r²SCAN+D3(BJ) gives iodine-site tellurium (TeI) in trigonal K3ClI2 (P-3m1, #164) (1/8 substitution) a ΔE_sub of 2.9 eV.

vdW-DF gives yttrium-site hafnium (HfY) (site 1 of 2) in monoclinic Y2ScInN4 (P2/m, #10) (1/8 substitution) (remark: doubtful: it includes the strain energy of another functional's geometry) a ΔE_sub of 0.3 eV.

SevenNet-0 (machine-learned potential) predicts that molybdenum-site tin (SnMo) in trigonal TaMoN2 (P-3m1, #164) (1/9 substitution) has a ΔE_sub of 3.3 eV.

PET-OMat-S (machine-learned potential) predicts that iron-site manganese (MnFe) in cubic Laves phase LuFe2 (1/16 substitution) has a ΔE_sub of 0.2 eV.

r²SCAN gives Ru substituting for Mo in Nb2MoCN2 (P-6m2) (1 in 4) a ΔE_sub of 3.0 eV.

MACE-MPA-0 (machine-learned potential) gives copper-site zinc (ZnCu) in orthorhombic Au3CuNi2Sn2 (Amm2, #38) (1/4 substitution) a ΔE_sub of -0.3 eV.

GGA-PBEsol predicts that phosphorus-site boron (BP) in hexagonal WP (P-6m2, #187) (1/18 substitution) has a ΔE_sub of 0.5 eV.

GGA-PBE predicts that silicon-site nickel (NiSi) in trigonal TaSi2 (P3112, #151) (1/18 substitution) (remark: doubtful: it includes the strain energy of another functional's geometry) has a ΔE_sub of 0.6 eV.

PET-OMAD-S (machine-learned potential) gives selenium-site chlorine (ClSe) in hexagonal KMo3Se3 (P63/m, #176) (1/12 substitution) a ΔE_sub of 0.2 eV.

SevenNet-l3i5 (machine-learned potential) gives nitrogen-site oxygen (ON) (next to 2 In and 4 Sc) in tetragonal YSc2InN4 (P4/mmm, #123) (1/16 substitution) a ΔE_sub of -3.0 eV.

GGA-PBEsol gives lead-site indium (InPb) in rhombohedral PbCdSSe (R3m, #160) (1/7 substitution) (remark: doubtful) a ΔE_sub of 0.6 eV.

PW91 gives Zn substituting for Si in Pt4GeSi (C2/m) (1 in 4) (remark: doubtful: it includes the strain energy of another functional's geometry) a ΔE_sub of 1.3 eV.

LAK gives germanium-site silicon (SiGe) in rhombohedral CdGeO3 (R-3c, #167) (1/8 substitution) (remark: doubtful: it includes the strain energy of another functional's geometry) a ΔE_sub of -2.1 eV.

PBE+D3 gives indium-site silicon (SiIn) in CuPt-type In0.5Al0.5P (1/7 substitution) (remark: doubtful: it includes the strain energy of another functional's geometry) a ΔE_sub of 0.7 eV.

r²SCAN+D3(BJ) gives mercury-site lithium (LiHg) (site 1 of 2) in trigonal Mg3Hg2ZnS6 (P3m1, #156) (1/6 substitution) a ΔE_sub of -1.1 eV.

optB88-vdW predicts that titanium-site niobium (NbTi) in tetragonal SrPbTi2O6 (I4mm, #107) (1/6 substitution) (remark: doubtful: it includes the strain energy of another functional's geometry) has a ΔE_sub of 1.2 eV.